First-principles data

## Au2In3, (0001) film, about 13 Å thick, with Pd for the outermost In
r2SCAN results
remark: doubtful
work function Φ: 4.64 eV

## Sn₂Al₃PtCa₃, thin (101̄0)-oriented layer, thickness ≈ 12 Å, indices referred to the ordered cell, Li substituted for the outermost Ca
PBEsol results
work function Φ: 4.20 eV

## CuTiZr, thin (110)-oriented layer, roughly 9 Å in thickness, outermost Cu sites occupied by Ag
HISS results
remark: doubtful
work function Φ: 3.81 eV

## tetragonal Pd₄Pt₄Fe (I4/mmm), (100) facet, 8.2-Å-thick slab
r2SCAN results
work function Φ: 4.88 eV

## tetragonal La₅Ca (P4/mmm), (110) facet, 7.7-Å-thick slab
HSE06 results
work function Φ: 2.81 eV

## tetragonal AgMgBa (I4/mmm), (100) facet, 11.8-Å-thick slab
PBEsol results
work function Φ: 2.95 eV

## rhombohedral CuNi₂Y (R3̄m), (112̄0) facet, 4.0-Å-thick slab
PBEsol results
work function Φ: 4.33 eV

## ScPdNiGa (F-43m), (110) surface, 4.3 Å film
r2SCAN results
work function Φ: 3.58 eV

## tetragonal Co₂YGe₂ (I4/mmm), (100) facet, 5.8-Å-thick slab
r2SCAN+rVV10 results
work function Φ: 4.23 eV

## orthorhombic ruthenium monoboride (Immm), (100) facet, 4.3-Å-thick slab
r2SCAN+SOC results
work function Φ: 4.60 eV

## tetragonal Bi₄Y₅S (I4/m), (001) facet, 6.1-Å-thick slab
r2SCAN results
work function Φ: 3.58 eV

## IrPTe, thin (100)-oriented layer, thickness: approx. 10 Å, indexing: ordered cell
r2SCAN results
work function Φ: 4.89 eV

## HfPdZn4 (P4/mmm), (110) surface, 10.6 Å film
r2SCAN+SOC results
work function Φ: 4.33 eV

## orthorhombic ZnAg₂Sc (Cmcm), (001) facet, 6.9-Å-thick slab
r2SCAN results
work function Φ: 4.04 eV

## hexagonal RhYMg (P6̄2m), (101̄0) facet, 12.5-Å-thick slab
PBEsol results
work function Φ: 3.08 eV

## AgTeI (C2/m), (110) surface, 11.7 Å film
HSE06 results
remark: doubtful
work function Φ: 5.83 eV

## monoclinic CoRh₂Ir₈ (C2/m), (001) facet, 5.8-Å-thick slab
r2SCAN+rVV10 results
work function Φ: 5.05 eV

## hexagonal NbYN₂ (P6₃/mmc), (112̄0) facet, 4.7-Å-thick slab
PBEsol results
work function Φ: 3.06 eV

## monoclinic GaPd₂Ca₂ (C2/c), (100) facet, 4.8-Å-thick slab
r2SCAN results
work function Φ: 2.94 eV

## orthorhombic CuPtLa₂Mg₄ (Amm2), (010) facet, 6.5-Å-thick slab
mBEEF results
work function Φ: 3.24 eV

## orthorhombic Co₂Fe₃Mn (Cmmm), (100) facet, 7.9-Å-thick slab
r2SCAN+rVV10 results
work function Φ: 4.70 eV

## monoclinic Al₃CuY₂ (Cm), (010) facet, 11.1-Å-thick slab
HSE06 results
work function Φ: 3.80 eV

## RuPdAs (F-43m), (110) surface, 10.1 Å film
HSE06 results
work function Φ: 4.75 eV

## B2 ZnSc (Pm3̄m), (110) facet, 4.7-Å-thick slab
PBEsol results
work function Φ: 3.76 eV